Computed values

Task: estimate the DFT-LDA result for wurtzite AlN co-doped with Be (8.33% of cation sites) and Hf (8.33% of cation sites) (zero stress, one Al40Be4Hf4N48 special quasirandom structure (SQS), single-domain) (remark: the same calculation in r2SCAN+rVV10 missed its lab check).
Answer: piezoelectric tensor component d33 10.8 pm/V, piezoelectric tensor component d31 -4.1 pm/V, piezoelectric tensor component d15 -3.0 pm/V and d33,f piezo coefficient of a clamped thin film (c-axis direction) 7.31 pm/V

Q: What does DFT (PBEsol) give for lanthanum-doped wurtzite Al0.67Sc0.33N (12.5% of cation sites) (zero stress, one Al26Sc16La6N48 special quasirandom structure (SQS), single-domain) (remark: the same calculation in r2SCAN+rVV10 missed its lab check)?
A: The piezoelectric tensor component d33 is 25.2 pm/V, the piezoelectric tensor component d31 is -10.3 pm/V, the piezoelectric tensor component d15 is -5.6 pm/V and the d33,f piezo coefficient of a clamped thin film (c-axis direction) is 12.57 pm/V.

Q: What does HSE06 hybrid DFT give for Pca2₁ HfO2:N (3.12% anion-site substitution, 1.56% of O sites vacant for charge compensation) (unstressed Hf32O61N2 supercell, single-domain, long axis labelled 1, positive 3 along the polarization relative to the fluorite parent phase) (remark: not checked against measurements)?
A: The piezoelectric tensor component d33 is -1.0 pm/V, the piezoelectric tensor component d31 is -3.2 pm/V, the piezoelectric tensor component d32 is -1.5 pm/V, the piezoelectric tensor component d15 is -2.6 pm/V, the piezoelectric tensor component d24 is 5.7 pm/V and the d33,f piezo coefficient of a clamped thin film (c-axis direction) is -2.34 pm/V.

Task: estimate the DFT (PBEsol) result for polar o-HfO2 with 12.5% of the cations replaced by Gd and 3.12% of the O sites left vacant as compensation (at zero stress, single quasirandom Hf28Gd4O62 supercell without domain walls, tensor axes: 1 long axis, 3 along P (P = 0 in fluorite)) (remark: not checked against measurements).
Answer: piezoelectric tensor component d33 -1.2 pm/V, piezoelectric tensor component d31 2.8 pm/V, piezoelectric tensor component d32 -3.4 pm/V, piezoelectric tensor component d15 5.5 pm/V, piezoelectric tensor component d24 9.4 pm/V and d33,f piezo coefficient of a clamped thin film (c-axis direction) -1.59 pm/V

Q: What does DFT-LDA give for wurtzite AlN co-doped with Mg (25% of cation sites) and Ta (12.5% of cation sites) (zero stress, one Al30Mg12Ta6N48 special quasirandom structure (SQS), single-domain) (remark: the same calculation in r2SCAN+rVV10 missed its lab check)?
A: The piezoelectric tensor component d33 is 17.4 pm/V, the piezoelectric tensor component d31 is -6.2 pm/V, the piezoelectric tensor component d15 is -3.5 pm/V and the d33,f piezo coefficient of a clamped thin film (c-axis direction) is 10.70 pm/V.

Task: estimate the DFT (PBEsol) result for wurtzite AlN with Y on 16.7% of the cation sites, with the dopants filling whole columns along c (stress-free, Al40Y8N48 cell, single domain) (remark: the same calculation in r2SCAN+rVV10 missed its lab check).
Answer: piezoelectric tensor component d33 9.1 pm/V, piezoelectric tensor component d31 -3.9 pm/V, piezoelectric tensor component d15 -4.4 pm/V and d33,f piezo coefficient of a clamped thin film (c-axis direction) 6.20 pm/V

Q: What does DFT-LDA give for wurtzite GaN with Er on 41.7% of the cation sites (stress-free, one quasi-random Ga28Er20N48 cell, single domain) (remark: the same calculation in r2SCAN+rVV10 missed its lab check)?
A: The piezoelectric tensor component d33 is 23.0 pm/V, the piezoelectric tensor component d31 is -9.7 pm/V, the piezoelectric tensor component d15 is -5.5 pm/V and the d33,f piezo coefficient of a clamped thin film (c-axis direction) is 10.36 pm/V.

Q: What does HSE06 hybrid DFT give for lanthanum-doped wurtzite Al0.75Sc0.25N (4.17% of cation sites) (zero stress, one Al34Sc12La2N48 special quasirandom structure (SQS), single-domain) (remark: the same calculation in r2SCAN+rVV10 missed its lab check)?
A: The piezoelectric tensor component d33 is 13.6 pm/V, the piezoelectric tensor component d31 is -5.3 pm/V, the piezoelectric tensor component d15 is -3.7 pm/V and the d33,f piezo coefficient of a clamped thin film (c-axis direction) is 8.33 pm/V.

Task: estimate the HSE06 hybrid DFT result for polar orthorhombic (Pca21) Hf0.5Zr0.5O2 with Gd on 3.12% of the cation sites and Ta on 3.12% of the cation sites (stress-free, one quasi-random Hf15Zr15GdTaO64 cell, single domain, axis 1 the long one and 3 along the polarization as counted from fluorite) (remark: not checked against measurements).
Answer: piezoelectric tensor component d33 -1.8 pm/V, piezoelectric tensor component d31 -4.8 pm/V, piezoelectric tensor component d32 -1.8 pm/V, piezoelectric tensor component d15 -4.0 pm/V, piezoelectric tensor component d24 6.5 pm/V and d33,f piezo coefficient of a clamped thin film (c-axis direction) -3.57 pm/V

Q: What does r2SCAN meta-GGA give for Al–Si co-doped polar o-phase Hf0.5Zr0.5O2 (Pca2_1) with Al on 6.25% and Si on 3.12% of cation sites, compensated by vacancies on 1.56% of O sites (at zero stress, single quasirandom Zr15Hf14Al2SiO63 supercell without domain walls, tensor axes: 1 long axis, 3 along P (P = 0 in fluorite)) (remark: not checked against measurements; the polar phase is strongly distorted; uncertain, as one strain is very soft)?
A: The piezoelectric tensor component d33 is -2.3 pm/V, the piezoelectric tensor component d31 is -6.0 pm/V, the piezoelectric tensor component d32 is -1.4 pm/V, the piezoelectric tensor component d15 is -12.7 pm/V and the piezoelectric tensor component d24 is 11.0 pm/V.

Q: What does DFT (PBEsol) give for wurtzite AlN with Zn on 8.33% of the cation sites and Ti on 8.33% of the cation sites (stress-free, one quasi-random Al40Zn4Ti4N48 cell, single domain) (remark: the same calculation in r2SCAN+rVV10 missed its lab check)?
A: The piezoelectric tensor component d33 is 8.5 pm/V, the piezoelectric tensor component d31 is -3.3 pm/V, the piezoelectric tensor component d15 is -2.9 pm/V and the d33,f piezo coefficient of a clamped thin film (c-axis direction) is 6.02 pm/V.

Q: What does DFT-LDA give for wurtzite AlN co-doped with Mg (25% of cation sites) and Zr (25% of cation sites) (zero stress, one Al24Mg12Zr12N48 special quasirandom structure (SQS), single-domain) (remark: the same calculation in r2SCAN+rVV10 missed its lab check)?
A: The piezoelectric tensor component d33 is 68.2 pm/V, the piezoelectric tensor component d31 is -24.3 pm/V, the piezoelectric tensor component d15 is -2.9 pm/V and the d33,f piezo coefficient of a clamped thin film (c-axis direction) is 24.36 pm/V.